{"formula": "monoclinic FrRbSe2S2", "sg": "C2/m", "xc": "SG4", "remark": "doubtful: the cell and its end members may not have kept one structure", "mixing energy relative to FrRbSe4 and FrRbS4 in the C2/m structure [meV atom⁻¹]": 23.21}